Computed values

Formula & Space group & Functional & Result \\
\hline
Cu$_2$CrV$_3$S$_8$ & R-3m & r²SCAN+rVV10 & density 4.14 g/cm³; energy above competing phases 0 meV/atom; cohesive energy 4.66 eV/atom; states at Fermi level 0.33 per eV per atom \\
Ca2Pd5Au2Bi & P4/mbm & r²SCAN & density 10.40 g/cm³; energy above competing phases -7 meV/atom; cohesive energy 3.96 eV/atom; states at Fermi level 0.28 per eV per atom \\
InTiN2 & P3 & r²SCAN & density 6.11 g/cm³; energy above competing phases 111 meV/atom; cohesive energy 5.09 eV/atom; states at Fermi level 0.19 per eV per atom \\
Ga$_2$MoO$_6$ & P-1 & r²SCAN+U & density 5.59 g/cm³ \\